Computed values

DFT-r2SCAN run on Ni2Y3Si2 (Immm, No. 71) finished: cell volume per atom = 20.1 Å3/atom
r2SCAN+rVV10 run on Sb2Se2S (Pnma) finished: cell volume per atom = 27.2 Å3/atom
r2SCAN+U run on KAgNi2F6 (P4/mmm) finished: cell volume per atom = 12.6 Å3/atom
DFT-r2SCAN run on Fe13Ge2 (P-1, No. 2) finished: cell volume per atom = 11.9 Å3/atom
DFT-r2SCAN run on AgAl3As2Se2 (Fmm2) finished: cell volume per atom = 23.6 Å3/atom
DFT-r2SCAN run on Ti6CN2 (P42/mnm) finished: cell volume per atom = 12.5 Å3/atom
DFT-r2SCAN run on LiCu3Si (Cmcm) finished: cell volume per atom = 11.5 Å3/atom
DFT-r2SCAN run on Ga12IrSc4 (Im-3m, No. 229) finished: cell volume per atom = 16.9 Å3/atom
DFT-PBEsol run on ordered Hf0.5Zr1.5C (P-3m1, No. 164) finished: cell volume per atom = 16.7 Å3/atom
DFT-r2SCAN run on HgK2GeSe4 (I-42m, No. 121) finished: cell volume per atom = 28.0 Å3/atom
DFT-r2SCAN run on Ga2Rh5As (Pbam, No. 55) finished: cell volume per atom = 13.9 Å3/atom
DFT (LDA) run on LaNiSb (P63/mmc) finished: cell volume per atom = 22.4 Å3/atom